DFT results

amorphous multicomponent oxide with In, Ga and Zn cations in a mole ratio of 2:1:1, O atom (bonded to 2 In and 1 Zn; 3.44 Å from the defect) at an O vacancy holding one H (charge -1; as H on metal; the missing O was bonded to 3 In and 1 Zn; nearest metals Ga at 1.6 Å, In at 1.7 Å, In at 2.4 Å, Zn at 3.0 Å and In at 3.6 Å) by HSE06 on r2SCAN geometries (remark: such values missed their lab check; a learned potential made the glass; metals trap two of the electrons, and in HSE06 such forms are almost never as stable as charge +1) -> ¹⁷O quadrupole coupling C_Q (eQV_zz/h) 4.32 MHz
amorphous In-Zn mixed oxide with a molar In-to-Zn ratio of 1:3, O atom (bonded to 1 In and 3 Zn; to 1 In and 4 Zn without the defect; 3.40 Å from the defect) at an O vacancy holding one H (charge -1; as H on metal; the missing O was bonded to 4 Zn; nearest metals Zn at 1.3 Å, Zn at 1.7 Å, Zn at 1.7 Å, Zn at 2.8 Å and In at 3.3 Å) by HSE06 on r2SCAN geometries (remark: such values missed their lab check; a learned potential made the glass; it may ionize in a larger cell; metals trap two of the electrons, and in HSE06 such forms are almost never as stable as charge +1; includes a lasting rearrangement of the glass) -> ¹⁷O quadrupole coupling C_Q (eQV_zz/h) 5.50 MHz
amorphous InGaZnO4, O atom (bonded to 1 Ga and 3 Zn; 3.91 Å from the defect) at an O vacancy (charge +2; the missing O was bonded to 2 In and 2 Zn; nearest metals Zn at 2.1 Å, In at 2.3 Å, In at 2.4 Å, Zn at 2.6 Å and Ga at 3.2 Å) by HSE06 on r2SCAN geometries (remark: such values missed their lab check; a learned potential made the glass) -> ¹⁷O quadrupole coupling C_Q (eQV_zz/h) -3.22 MHz
amorphous multicomponent oxide with In, Ga and Zn cations in a mole ratio of 2:1:3, O atom (bonded to 1 In and 3 Zn; 3.96 Å from the defect) at interstitial H (charge -1; as a hydroxyl; nearest metals Zn at 2.5 Å, Zn at 2.6 Å, In at 2.7 Å, In at 2.9 Å and Zn at 2.9 Å) by LAK on r2SCAN geometries (remark: such values missed their lab check; a learned potential made the glass; it may ionize in a larger cell; metals trap two of the electrons, and in HSE06 such forms are almost never as stable as charge +1) -> ¹⁷O quadrupole coupling C_Q (eQV_zz/h) -2.16 MHz
amorphous In-Zn mixed oxide with a molar In-to-Zn ratio of 5:1, O atom (bonded to 3 In; 3.71 Å from the defect) at an O vacancy (charge +2; the missing O was bonded to 3 In and 1 Zn; nearest metals Zn at 2.5 Å, In at 2.6 Å, In at 2.7 Å, In at 2.7 Å and In at 3.0 Å) by HSE06 on r2SCAN geometries (remark: such values missed their lab check; a learned potential made the glass) -> ¹⁷O quadrupole coupling C_Q (eQV_zz/h) 6.46 MHz
amorphous multicomponent oxide with In, Ga and Zn cations in a mole ratio of 4:2:3, O atom (bonded to 1 In, 1 Ga and 1 Zn at 1.83 to 2.18 Å), quenched sample no. 6, free of defects by r2SCAN (remark: such values missed their lab check; a learned potential made the glass) -> ¹⁷O quadrupole coupling C_Q (eQV_zz/h) 5.49 MHz, electric field gradient asymmetry parameter 0.66
amorphous In-Zn mixed oxide with a molar In-to-Zn ratio of 2:1, O atom (bonded to 2 In and 2 Zn; to 3 In and 1 Zn without the defect; 3.01 Å from the defect) at an O vacancy holding one H (charge -1; as H on metal; the missing O was bonded to 3 In and 1 Zn; nearest metals In at 1.8 Å, In at 2.0 Å, Zn at 2.1 Å, In at 3.2 Å and In at 3.4 Å) by LAK on r2SCAN geometries (remark: such values missed their lab check; a learned potential made the glass; it may ionize in a larger cell; metals trap two of the electrons, and in HSE06 such forms are almost never as stable as charge +1; includes a lasting rearrangement of the glass) -> ¹⁷O quadrupole coupling C_Q (eQV_zz/h) 3.32 MHz
amorphous multicomponent oxide with In, Ga and Zn cations in a mole ratio of 2:2:1, O atom (bonded to 1 In and 2 Ga; 3.50 Å from the defect) at interstitial H (charge +1; as a hydroxyl; nearest metals Ga at 2.3 Å, Zn at 2.6 Å, Ga at 2.9 Å, In at 3.1 Å and Ga at 3.2 Å) by HSE06 on r2SCAN geometries (remark: such values missed their lab check; a learned potential made the glass; includes a lasting rearrangement of the glass) -> ¹⁷O quadrupole coupling C_Q (eQV_zz/h) 5.95 MHz
amorphous Ga-Zn mixed oxide with a molar Ga-to-Zn ratio of 2:1, O atom (bonded to 2 Ga and 2 Zn; 3.89 Å from the defect) at an O vacancy (charge +2; the missing O was bonded to 2 Ga and 2 Zn; nearest metals Ga at 1.8 Å, Zn at 2.3 Å, Zn at 2.6 Å, Ga at 2.6 Å and Zn at 3.0 Å) by LAK on r2SCAN geometries (remark: such values missed their lab check; a learned potential made the glass; includes a lasting rearrangement of the glass; the sign means little, as η is near 1) -> ¹⁷O quadrupole coupling C_Q (eQV_zz/h) -2.40 MHz
amorphous multicomponent oxide with In, Ga and Zn cations in a mole ratio of 3:1:2, O atom (bonded to 2 Ga and 2 Zn; 3.05 Å from the defect) at an O vacancy holding one H (charge -1; as H on metal; the missing O was bonded to 2 In and 1 Ga; nearest metals In at 2.0 Å, In at 2.3 Å, Ga at 2.4 Å, Ga at 3.0 Å and Zn at 3.5 Å) by HSE06 on r2SCAN geometries (remark: such values missed their lab check; a learned potential made the glass; metals trap two of the electrons, and in HSE06 such forms are almost never as stable as charge +1) -> ¹⁷O quadrupole coupling C_Q (eQV_zz/h) -2.53 MHz
amorphous multicomponent oxide with In, Ga and Zn cations in a mole ratio of 1:3:6, O atom (bonded to 2 Ga and 1 Zn at 1.84 to 1.92 Å), quenched sample no. 4, free of defects by LAK on r2SCAN geometries (remark: such values missed their lab check; a learned potential made the glass; the sign means little, as η is near 1) -> ¹⁷O quadrupole coupling C_Q (eQV_zz/h) -4.20 MHz
amorphous Ga-Zn mixed oxide with a molar Ga-to-Zn ratio of 1:1, O atom (bonded to 2 Ga and 2 Zn at 1.85 to 2.46 Å), quenched sample no. 1, free of defects by r2SCAN with semicore states (remark: such values missed their lab check; a learned potential made the glass) -> ¹⁷O quadrupole coupling C_Q (eQV_zz/h) -2.97 MHz
amorphous multicomponent oxide with In, Ga and Zn cations in a mole ratio of 1:1:4, O atom (bonded to 4 Zn; 3.54 Å from the defect) at an O vacancy (charge 0; the missing O was bonded to 2 Ga and 1 Zn; nearest metals Ga at 1.4 Å, Ga at 1.6 Å, Zn at 1.7 Å, Ga at 3.1 Å and Ga at 3.5 Å) by LAK on r2SCAN geometries (remark: such values missed their lab check; a learned potential made the glass) -> ¹⁷O quadrupole coupling C_Q (eQV_zz/h) -2.79 MHz
amorphous-phase In2O3, O atom (bonded to 4 In; 3.13 Å from the defect) at an O vacancy holding two H (charge 0; as two H on metals; the missing O was bonded to 4 In; nearest metals In at 2.0 Å, In at 2.1 Å, In at 2.9 Å, In at 3.2 Å and In at 3.6 Å) by LAK on r2SCAN geometries (remark: such values missed their lab check; a learned potential made the glass; the structure isn't a minimum in HSE06; the sign means little, as η is near 1) -> ¹⁷O quadrupole coupling C_Q (eQV_zz/h) -2.12 MHz
amorphous In-Ga-Zn oxide (In:Ga:Zn = 4:1:1), O atom (bonded to 1 In, 1 Ga and 1 Zn at 1.84 to 2.15 Å), defect-free, quenched sample 4 by r2SCAN (remark: such values missed their lab check; a learned potential made the glass) -> ¹⁷O quadrupole coupling C_Q (eQV_zz/h) 6.25 MHz, electric field gradient asymmetry parameter 0.47
amorphous multicomponent oxide with In, Ga and Zn cations in a mole ratio of 5:1:6, O atom (bonded to 1 In and 3 Zn at 2.00 to 2.17 Å), quenched sample no. 2, free of defects by HSE06 on r2SCAN geometries (remark: such values missed their lab check; a learned potential made the glass) -> ¹⁷O quadrupole coupling C_Q (eQV_zz/h) 1.98 MHz
amorphous In-Ga-Zn oxide (In:Ga:Zn = 5:1:3), O atom (bonded to 4 In; 2.47 Å from the defect) at interstitial H (charge -1; as H on metal; nearest metals In at 1.8 Å, In at 2.1 Å, Zn at 2.3 Å, In at 3.2 Å and In at 3.3 Å) by HSE06 on r2SCAN geometries (remark: such values missed their lab check; a learned potential made the glass; usually not the lowest form at this charge; includes a lasting rearrangement of the glass) -> ¹⁷O quadrupole coupling C_Q (eQV_zz/h) 3.67 MHz
amorphous In-Ga-Zn oxide (In:Ga:Zn = 1:3:2), O atom (bonded to 2 Ga and 1 Zn; 3.09 Å from the defect) at an O vacancy holding one H (charge +1; as H on metal; the missing O was bonded to 3 Ga; nearest metals Ga at 1.7 Å, Ga at 1.9 Å, Ga at 2.0 Å, Zn at 3.5 Å and Zn at 3.5 Å) by r2SCAN (remark: such values missed their lab check; a learned potential made the glass) -> ¹⁷O quadrupole coupling C_Q (eQV_zz/h) 6.54 MHz, electric field gradient asymmetry parameter 0.10
amorphous multicomponent oxide with In, Ga and Zn cations in a mole ratio of 2:1:2, O atom (bonded to 2 Ga and 2 Zn at 1.87 to 2.06 Å), quenched sample no. 3, free of defects by HSE06 on r2SCAN geometries (remark: such values missed their lab check; a learned potential made the glass) -> ¹⁷O quadrupole coupling C_Q (eQV_zz/h) 2.55 MHz
amorphous In-Ga oxide (In:Ga = 1:1), O atom (bonded to 3 In and 1 Ga; 3.26 Å from the defect) at an O vacancy holding one H (charge -1; as H on metal; the missing O was bonded to 1 In and 2 Ga; nearest metals Ga at 1.9 Å, Ga at 2.1 Å, In at 2.2 Å, In at 3.5 Å and Ga at 3.7 Å) by r2SCAN (remark: such values missed their lab check; a learned potential made the glass; metals trap two of the electrons, and in HSE06 such forms are almost never as stable as charge +1) -> ¹⁷O quadrupole coupling C_Q (eQV_zz/h) -1.80 MHz, electric field gradient asymmetry parameter 0.85
amorphous In-Ga mixed oxide with a molar In-to-Ga ratio of 1:2, O atom (bonded to 3 Ga at 1.83 to 1.99 Å), quenched sample no. 2, free of defects by r2SCAN with semicore states (remark: such values missed their lab check; a learned potential made the glass) -> ¹⁷O quadrupole coupling C_Q (eQV_zz/h) 5.35 MHz
amorphous multicomponent oxide with In, Ga and Zn cations in a mole ratio of 3:2:1, O atom (bonded to 1 In, 1 Ga and 1 Zn; 2.65 Å from the defect) at an O vacancy holding one H (charge +1; as H on metal; the missing O was bonded to 2 In and 1 Zn; nearest metals In at 1.9 Å, Zn at 2.3 Å, In at 2.6 Å, Ga at 2.9 Å and Ga at 3.3 Å) by LAK on r2SCAN geometries (remark: such values missed their lab check; a learned potential made the glass; includes a lasting rearrangement of the glass) -> ¹⁷O quadrupole coupling C_Q (eQV_zz/h) 4.11 MHz
amorphous In-Ga oxide (In:Ga = 3:1), O atom (bonded to 4 In; 2.83 Å from the defect) at an O vacancy (charge 0; the missing O was bonded to 3 In and 1 Ga; nearest metals Ga at 1.6 Å, In at 1.9 Å, In at 2.4 Å, In at 2.5 Å and In at 3.7 Å) by r2SCAN (remark: such values missed their lab check; a learned potential made the glass) -> ¹⁷O quadrupole coupling C_Q (eQV_zz/h) -3.01 MHz, electric field gradient asymmetry parameter 0.69
amorphous In-Ga mixed oxide with a molar In-to-Ga ratio of 1:5, O atom (bonded to 3 Ga; 2.65 Å from the defect) at an O vacancy holding one H (charge +1; as H on metal; the missing O was bonded to 3 Ga; nearest metals Ga at 1.9 Å, Ga at 2.1 Å, Ga at 2.3 Å, In at 3.0 Å and Ga at 3.4 Å) by HSE06 on r2SCAN geometries (remark: such values missed their lab check; a learned potential made the glass) -> ¹⁷O quadrupole coupling C_Q (eQV_zz/h) 5.69 MHz
amorphous-phase Ga2O3, O atom (bonded to 3 Ga; 3.17 Å from the defect) at interstitial H (charge -1; as a hydroxyl; nearest metals Ga at 2.4 Å, Ga at 2.5 Å, Ga at 2.5 Å, Ga at 2.6 Å and Ga at 2.7 Å) by LAK on r2SCAN geometries (remark: such values missed their lab check; a learned potential made the glass; metals trap two of the electrons, and in HSE06 such forms are almost never as stable as charge +1; includes a lasting rearrangement of the glass) -> ¹⁷O quadrupole coupling C_Q (eQV_zz/h) 4.76 MHz
amorphous Ga-Zn mixed oxide with a molar Ga-to-Zn ratio of 5:1, O atom (bonded to 2 Ga and 1 Zn; 3.08 Å from the defect) at an O vacancy (charge +2; the missing O was bonded to 2 Ga and 2 Zn; nearest metals Ga at 2.2 Å, Ga at 2.4 Å, Zn at 2.5 Å, Zn at 2.7 Å and Ga at 3.0 Å) by LAK on r2SCAN geometries (remark: such values missed their lab check; a learned potential made the glass; includes a lasting rearrangement of the glass) -> ¹⁷O quadrupole coupling C_Q (eQV_zz/h) 5.20 MHz
amorphous multicomponent oxide with In, Ga and Zn cations in a mole ratio of 1:1:2, O atom (bonded to 2 In and 2 Zn; 3.91 Å from the defect) at an O vacancy holding one H (charge +1; as H on metal; the missing O was bonded to 1 In, 1 Ga and 2 Zn; nearest metals Zn at 1.6 Å, In at 2.0 Å, Ga at 2.5 Å, Zn at 3.1 Å and Zn at 3.3 Å) by LAK on r2SCAN geometries (remark: such values missed their lab check; a learned potential made the glass; includes a lasting rearrangement of the glass) -> ¹⁷O quadrupole coupling C_Q (eQV_zz/h) -1.89 MHz
amorphous In-Zn mixed oxide with a molar In-to-Zn ratio of 1:1, O atom (bonded to 2 In and 2 Zn; 3.98 Å from the defect) at an O vacancy holding two H (charge 0; as two H on metals; the missing O was bonded to 4 In; nearest metals In at 2.1 Å, In at 2.2 Å, In at 2.2 Å, In at 2.3 Å and Zn at 3.5 Å) by r2SCAN (remark: such values missed their lab check; a learned potential made the glass) -> ¹⁷O quadrupole coupling C_Q (eQV_zz/h) 2.76 MHz, electric field gradient asymmetry parameter 0.72
amorphous multicomponent oxide with In, Ga and Zn cations in a mole ratio of 10:1:1, O atom (bonded to 3 In and 1 Zn; 3.69 Å from the defect) at interstitial H (charge +1; as a hydroxyl; nearest metals Zn at 2.2 Å, In at 2.6 Å, In at 2.7 Å, In at 2.8 Å and In at 2.9 Å) by LAK on r2SCAN geometries (remark: such values missed their lab check; a learned potential made the glass; the sign means little, as η is near 1) -> ¹⁷O quadrupole coupling C_Q (eQV_zz/h) 2.85 MHz
amorphous Ga-Zn mixed oxide with a molar Ga-to-Zn ratio of 1:5, O atom (bonded to 1 Ga and 3 Zn; 3.43 Å from the defect) at interstitial H (charge +1; as a hydroxyl; nearest metals Ga at 2.3 Å, Zn at 2.6 Å, Ga at 2.7 Å, Zn at 2.9 Å and Zn at 3.1 Å) by r2SCAN (remark: such values missed their lab check; a learned potential made the glass) -> ¹⁷O quadrupole coupling C_Q (eQV_zz/h) -2.53 MHz, electric field gradient asymmetry parameter 0.42